- BaAu₃Si (Pm-3m): r2SCAN+D4 (remark: doubtful: it includes the strain energy of another functional's geometry) energy relative to the I4mm structure 64.58 meV/atom